DFT results

4H-SiC [P63mc], V on Si's site, 4H polytype, quasi-cubic (k) Si site, charge -1, 2 unpaired electrons, no free-carrier scattering, 1e20 defects/cm³ by r²SCAN + T-matrix and Boltzmann transport (remark: this method missed its lab check on dopants that give free carriers; the defect's scattering is probably a little low; leaves out scattering by the defect's spin or reorientation) -> mean phonon-defect scattering rate τ⁻¹ at a frequency of 2 THz 0.21 ns⁻¹, mean phonon-defect scattering rate τ⁻¹ at a frequency of 3 THz 1.5 ns⁻¹, mean phonon-defect scattering rate τ⁻¹ at a frequency of 4 THz 10 ns⁻¹, mean phonon-defect scattering rate τ⁻¹ at a frequency of 6 THz 210 ns⁻¹, mean phonon-defect scattering rate τ⁻¹ at a frequency of 8 THz 93 ns⁻¹, mean phonon-defect scattering rate τ⁻¹ at a frequency of 12 THz 67 ns⁻¹